Simulation summary

rev-vdW-DF2 gives atomic H adsorbed on Ir(211) precovered with 1.8 CH2CHCH2 per nm² (1.09 nm² cell) a d(H_ads–Ir_surf), shortest of 1.80 Å.